r²SCAN+rVV10 run on RhRuSb6 [C2/m, #12] finished: field gradient Vzz (Ru) = 3.82 ×10²¹ V/m², field gradient's asymmetry (Ru) = 0.13, quadrupole coupling size (Ru) = 42.5 MHz, highest NQR line (Ru) = 12.7 MHz, field gradient Vzz (Rh) = 2.06 ×10²¹ V/m², field gradient's asymmetry (Rh) = 0.24